{"formula": "ZrI4 adsorbed on Si-terminated ZrSi2(021) (axes c < a < b)", "xc": "r2SCAN+rVV10//rev-vdW-DF2", "remark": "the same calculation in rev-vdW-DF2 missed its lab check; some starts fell apart, so it may be short-lived", "ΔE_ads (negative for stable adsorption) [eV]": -2.35, "formation energy relative to Zr(s), HI(g) and H₂(g) [eV]": -7.81}
{"formula": "NbAl₃ (niobium trialuminide)", "sg": "I4/mmm", "case": "(211)-oriented surface, outer planes as cut: Al/Al/Nb/Al at depths of 0.0/0.4/0.8/1.3 Å, axes: 3.8 × 3.8 × 8.6 Å", "xc": "optB88-vdW//rev-vdW-DF2", "remark": "not checked against measurements", "surface energy σ (at mid-range chemical potentials) [J m⁻²]": 2.13}
{"formula": "a-Ga-Zn-O (cation ratio Ga:Zn = 1:2)", "case": "Zn atom (bonded to 4 O; 3.71 Å from the defect) at interstitial H (charge -1; as a hydroxyl; nearest metals Ga at 2.3 Å, Zn at 2.4 Å, Ga at 2.7 Å, Ga at 2.8 Å and Zn at 2.9 Å)", "xc": "r2SCAN meta-GGA", "remark": "not checked against measurements; a learned potential made the glass; metals trap two of the electrons, and in HSE06 such forms are almost never as stable as charge +1; without the cell's charged background, about 0.2 eV higher per unit of positive charge; with the core hole its sign may differ", "initial-state contribution to the Zn 1s binding energy shift from the average over Zn atoms in the defect-free film [eV]": -0.09, "initial-state ΔBE(Zn 1s) vs. the same atom without the defect [eV]": 0.01}
{"formula": "α-cristobalite SiO2(101) with 4.9 single silanols per nm²", "case": "reaction O-AlCl2* + H2O + H2O → O-AlCl(OH)* + HCl + H2O (co-reactant's ligand exchange; following O-H* + AlCl3 → O-AlCl2* + HCl; the grafted Al is bonded to one O and one OH of the surface), 1.63 nm² cell", "xc": "RPBE//r2SCAN+rVV10", "remark": "r2SCAN+rVV10 missed its lab check on barriers; a lower path may exist; the saddle covers only part of the step", "activation energy from the adsorbed state [eV]": 1.72, "ΔE‡ measured from the infinitely separated reactants [eV]": 0.55, "barrier for the back reaction of the adsorbed products [eV]": 0.69, "overall energy barrier including desorption (largest rise from any state to a later one) [eV]": 1.72}
{"formula": "gaseous SnMe(CF3)", "case": "name: methyl(trifluoromethyl)tin", "xc": "B2GP-PLYP-D3(BJ)//ωB97X-D3(BJ)", "remark": "not checked against measurements", "vertical ionization energy [eV]": 9.02, "IE_ad [eV]": 8.57, "E(neutral) − E(anion) with both at the neutral equilibrium geometry [eV]": 1.32, "adiabatic electron affinity (EA_a) [eV]": 1.45, "anion VDE [eV]": 1.51}
{"formula": "amorphous form of In₂O₃", "case": "In atom (bonded to 6 O; 3.85 Å from the defect) at an O vacancy holding two H (charge 0; as two H on metals; the missing O was bonded to 4 In; nearest metals In at 2.0 Å, In at 2.1 Å, In at 2.9 Å, In at 3.2 Å and In at 3.6 Å)", "xc": "r2SCAN meta-GGA", "remark": "not checked against measurements; a learned potential made the glass; the structure isn't a minimum in HSE06; with the core hole its sign may differ", "initial-state contribution to the In 1s binding energy shift from the average over In atoms in the defect-free film [eV]": -0.38, "initial-state ΔBE(In 1s) vs. the same atom without the defect [eV]": -0.04}
{"formula": "gas-phase reaction CoCp(CO)(SMe2) → CoCp(CO) + Me2S", "xc": "a collision-limit estimate on PBE0-D3(BJ)", "remark": "not checked against measurements; a ground state's spin is unsure; at the collision or kT/h limit", "common logarithm of an upper bound on the high-pressure-limit rate constant in s⁻¹ at 300 °C": 13.1, "common logarithm of an upper bound on the high-pressure-limit rate constant in s⁻¹ at 400 °C": 13.1}
{"formula": "reaction Me-amd* → CH3CNCH3* + CH3N* on Al-terminated RuAl(100)", "case": "Me-amd: N,N'-dimethylacetamidinate", "xc": "harmonic transition-state theory on rev-vdW-DF2", "remark": "this method missed its lab check on barriers", "log10 k_fwd (s⁻¹) at 200 °C": 0.7, "log10 k_fwd (s⁻¹) at 300 °C": 2.8, "log10 k_fwd (s⁻¹) at 400 °C": 4.2, "lg(k_rev/s⁻¹) at 300 °C, site-normalised, unit coverages": 8.0}
{"formula": "amorphous In-Ga-Zn-O (In:Ga:Zn = 3:1:1)", "case": "O atom (neighbours In at 2.01 Å (which has 5 O), In at 2.07 Å (5 O), In at 2.08 Å (6 O); 2.83 Å from the defect) at an O vacancy (charge 0; the missing O was bonded to 3 In; nearest metals In at 1.7 Å, In at 1.8 Å, In at 2.2 Å, In at 3.2 Å and Ga at 3.6 Å)", "xc": "r2SCAN with a full core hole", "remark": "such values missed their lab check; a learned potential made the glass", "ΔE_onset (O K-edge XAS, relative to the same atom without the defect) [eV]": -0.31, "shift in the center of gravity of the O K-edge absorption relative to the same atom without the defect [eV]": 0.06}
{"formula": "solid Cu2(iPr-amd)2", "case": "molecular crystal, space group C2/c, 4 formula units per primitive cell", "xc": "r2SCAN-D4//rev-vdW-DF2", "remark": "the same calculation in rev-vdW-DF2 missed its lab check on differences between like compounds; melting and decomposition are ignored; this method overstates metal-organics' vapor pressures, on average over tenfold; a very soft mode may overstate the entropy and pressure", "log₁₀(P_sat/Pa) at 25 °C": -4.9, "log₁₀(P_sat/Pa) at 150 °C": 1.8, "log₁₀(P_sat/Pa) at 200 °C": 3.5, "log₁₀(P_sat/Pa) at 250 °C": 4.8, "subl. temp. (VP = 1 mmHg) [K]": 432}
{"formula": "wurtzite AlN alloyed with Zn and Si at 8.33% and 8.33% of the cation sites, respectively", "case": "(0001) film at +3% biaxial strain, one quasi-random Al40Zn4Si4N48 cell", "xc": "r2SCAN+rVV10", "ρ [g/cc]": 3.400, "effective IR-active phonon frequency for E ⊥ c [1/cm]": 604, "ω_eff,∥ of the polar phonons (∥ c) [1/cm]": 572}
{"formula": "BPSG oxide with atomic ratios B/Si = 3/14 and P/Si = 2/14 (simulation cell Si₂₈B₆P₄O₇₅)", "case": "reaction P-O + HF → P-F + H-O of one molecule with one P-O bond, mean over 3 typical bonds", "xc": "rev-vdW-DF2 on r2SCAN+rVV10 geometries", "remark": "barely checked against measurements; the glass is a bond-switching model; probably about 0.2 eV too low, to judge by coupled cluster on molecules; the H passes by way of another atom; at some sites a higher saddle may lie on the way", "relative TS energy ΔETS (w.r.t. the gas-phase reactant and guest-free glass) [eV]": 0.92, "ΔE‡ relative to the molecule's lowest minimum beside the bond [eV]": 1.40}
{"formula": "gaseous MoCp(CO)2", "case": "name: dicarbonyl(cyclopentadienyl)molybdenum", "xc": "ωB97M-V//ωB97X-D3(BJ)", "remark": "not checked against measurements", "E(neutral) − E(anion) with both at the neutral equilibrium geometry [eV]": 1.25, "adiabatic electron affinity (EA_a) [eV]": 1.45, "anion VDE [eV]": 1.81}
{"formula": "wurtzite BeO with Zn on 33.3% of the cation sites", "case": "stress-free, one quasi-random Be32Zn16O48 cell, single domain", "xc": "DFT (PBEsol)", "remark": "not checked against measurements", "elastic tensor component C11 [GPa]": 312, "elastic tensor component C12 [GPa]": 127, "elastic tensor component C13 [GPa]": 109, "elastic tensor component C33 [GPa]": 337, "elastic tensor component C44 [GPa]": 83}
{"formula": "bare W(110) slab", "case": "surface W atom (bonded to 10 W, and to Cl of the adsorbate; level with the adsorbate-free surface's top heavy atom; one of 10 alike) beside the adsorbed product of the step MoCl3* → MoCl2* + Cl* (earlier: MoCl5 dissociates at its bond to Cl, then the fragment gives Cl to the face), coverage 0.88 per nm²", "xc": "r2SCAN+rVV10", "remark": "one Cl had left the Mo atom beforehand, which the equation doesn't show; the product may have lower forms", "minimum W–W bond length [Å]": 2.65, "largest bond length d(W–W) [Å]": 3.19, "length of the W-Cl bond to the adsorbed species [Å]": 2.60}
{"formula": "surface reaction SiCl* + H* → HCl* + Si* on the Rh(111) surface", "xc": "optB88-vdW//rev-vdW-DF2", "remark": "not checked against measurements", "reaction energy for separately adsorbed reactants and products [eV]": 1.54}